DFT results

## a-InZnO (In:Zn = 1:1), O atom (bonded to 3 In and 1 Zn; 3.13 Å from the defect) at an O vacancy with one H 4.1 Å away (charge -1; as H on metal; the missing O was bonded to 2 In and 2 Zn; the metals nearest to the vacant site are Zn at 1.6 Å, In at 1.8 Å, In at 2.5 Å, In at 3.1 Å and Zn at 3.3 Å)
r2SCAN meta-GGA results
remark: not checked against measurements; a learned potential made the glass; metals trap two of the electrons, and in HSE06 such forms are almost never as stable as charge +1; without the cell's charged background, about 0.2 eV higher per unit of positive charge; with the core hole its sign may differ
initial-state O 1s binding-energy shift (relative to its element's mean in the defect-free film): 0.01 eV
initial-state O 1s binding-energy shift (relative to the same atom without the defect): 0.04 eV

## Ru (P6<sub>3</sub>/mmc), ordered Mn-for-Ru substitution (1 per 16 Ru sites), neutral Ru<sub>15</sub>Mn supercell, space group P-6m2, uniaxial tension along [0001], all other stress components relaxed
r2SCAN meta-GGA results
distance between the Ru-Ru neighbours that the load stretches most (at 10% tensile strain): 2.916 Å
distance between the Ru-Ru neighbours that the load stretches most (at 11.2% tensile strain): 2.979 Å
distance between the Ru-Ru neighbours that the load stretches most (at 12.5% tensile strain): 3.047 Å
distance between the Ru-Ru neighbours that the load stretches most (at 15% tensile strain): 3.142 Å
distance between the Ru-Ru neighbours that the load stretches most (at 17.5% tensile strain): 3.221 Å

## zinc blende Al0.67Sc0.33N with Ca on 8.33% of the cation sites and Ti on 8.33% of the cation sites, stress-free, one quasi-random Al24Sc16Ti4Ca4N48 cell
r2SCAN meta-GGA results
remark: the same calculation in HSE06 missed its lab check
theoretical band gap (counting any defect levels): 2.21 eV

## reaction AlH2(N(CH3)3)* → AlH2* + N(CH3)3* on Al-terminated D023-ZrAl3(110)
harmonic transition-state theory on rev-vdW-DF2 results
remark: this method missed its lab check on barriers
log10 of the forward rate constant in s⁻¹ (200 °C): 6.8
log10 of the forward rate constant in s⁻¹ (300 °C): 7.9
log10 of the forward rate constant in s⁻¹ (400 °C): 8.7
log10 of the backward rate constant in s⁻¹ (300 °C, per site at unit coverages): 7.7

## reaction Co(acac)2(g) + 2 SiH3N(CH3)2(g) → CoSi2(s) + 2 HN(CH3)2(g) + 2 CH3CCH(g) + 2 HCHO(g) + 2 CO(g) + 3 H2(g), acac: acetylacetonate
ωB97M(2) with measured sublimation enthalpies and rev-vdW-DF2's formation energy of the solid results
remark: the same calculation in ωB97M-V missed its lab check
reaction enthalpy at 298 K: 6.25 eV

## clean Al(111), B atom (in B2H5; bonded to 3 H and B, and to Al of the surface) of the adsorbed product of the step B2H6 → H* + B2H5* (B2H6 dissociates at its B-H bond), surface coverage 0.91 nm⁻²
RPBE ΔSCF on r2SCAN+rVV10 geometries results
remark: not checked against measurements; the product may have lower forms
core-level B 1s binding-energy shift (relative to B bonded to 4 H and B in gaseous B2H6, after adding the adsorbate-free surface's work function): -3.67 eV

## amorphous InGaZnO_x (In/Ga/Zn molar ratio 2/3/1), O atom (bonded to 1 In and 2 Ga at 1.83 to 2.09 Å), defect-free, melt-quenched sample 5
HSE06 on r2SCAN geometries results
remark: such values missed their lab check; a learned potential made the glass
quadrupole coupling C_Q of ¹⁷O: 4.82 MHz

## (101)-oriented alpha-cristobalite SiO<sub>2</sub> with 4.9 Q3 Si-OH surface sites per nm², band of the Y-O stretch of OH bonded to Y (one mode per cell) at the reacting site before the step Y-O-H* + HfCl4 → Y-O-HfCl3* + HCl (earlier: YCp3 binds at O-H and loses Cp as CpH, then H2O replaces the grafted group's Cp with OH, releasing CpH (twice)), cell area 1.6 nm²
r2SCAN+rVV10 results
remark: such values missed their lab check in r2SCAN+rVV10; one OH had gained or lost an atom beforehand, which the equation doesn't show; noisy force constants; less sure, as it couples to atoms that were held
harmonic wavenumber: 605 cm-1
harmonic wavenumber with D in place of H: 584 cm-1